Calculated properties

crystal & system & functional & effective coordination number of Hf & mean bond length of Hf [Å] & effective coordination number of Zr & mean bond length of Zr [Å] & effective coordination number of O & mean bond length of O [Å] \\
\hline
non-centrosymmetric orthorhombic Pca21 Hf$_{0.5}$Zr$_{0.5}$O$_{2}$ co-substituted with N on 3.12% of the anion positions and F on 3.12% of the anion positions & 0 GPa, Hf$_{16}$Zr$_{16}$O$_{60}$N$_{2}$F$_{2}$ quasirandom supercell, single configuration & r²SCAN+rVV10 & 6.8 & 2.137 & 6.7 & 2.145 & 3.4 & 2.138 \\